Computed values

In2OY4 in I4/mmm by MACE-MPA-0 (machine-learned potential) (remark: without LO-TO splitting) -> highest optical phonon frequency at Γ 364 cm^-1
Ca2N2PdPt in Pmmm by DFT (PBEsol) -> mean density of states in a window of roughly ±0.2 eV centred on E_F 0.380 states/eV per atom, VRH shear modulus G 50.65 GPa, E_Hill 131.9 GPa, direction-averaged Drude plasma frequency 4.570 eV, direction-averaged ρλ 14.60 10⁻¹⁶ Ω m², ν_VRH 0.302
HfSi2 in P6222 by r2SCAN meta-GGA -> crystal density 8.116 g cm⁻³, mean nearest-neighbour (NN) spacing 2.669 angstrom, lattice parameter a 4.933 angstrom, lattice parameter c 6.836 angstrom, ⟨d⟩ from the Hf site to its 10 NNs 2.791 angstrom [expt.: HfSi2 (Cmcm): density = 8.03 g/cm³ (theoretical density)]
MoPdTiZr in F-43m by HSE06 hybrid DFT (remark: doubtful: it includes the strain energy of another functional's geometry) -> formation energy -0.37 eV per atom